ωB97M-V//ωB97X-D3(BJ) gives gaseous PtF(acac) (name: (acetylacetonato)fluoroplatinum) a change in cation energy upon geometry optimization from the neutral structure of -0.24 eV and an energy of the optimised anion relative to the vertically formed anion of -0.49 eV.
ωB97M-V//ωB97X-D3(BJ) gives gaseous Sc(tBu)Cl2 (name: (tert-butyl)dichloroscandium) an energy change of the cation on relaxation from the neutral geometry (with rearrangement) of -0.74 eV and an energy of the optimised anion relative to the vertically formed anion of -0.49 eV.
ωB97M-V//ωB97X-D3(BJ) predicts that gaseous Ni(OH)(dmap) (name: (1-dimethylamino-2-propoxo)(hydroxo)nickel) (remark: spin-contaminated) has a change in cation energy upon geometry optimization from the neutral structure of -0.56 eV.